Task: estimate the SevenNet-0 (machine-learned potential) result for a Si_{P} center in Ga4N3P [P3m1] (site fraction 1/4).
Answer: substitution energy E_sub 1.1 eV

Task: estimate the DFT (PBE) result for a neutral S_{Bi} center in sodium bismuth sulfide [R-3m] (28-atom host supercell).
Answer: mean outward relaxation of the nearest neighbours around the defect -0.003 angstrom and greatest distance moved by any host atom 0.412 angstrom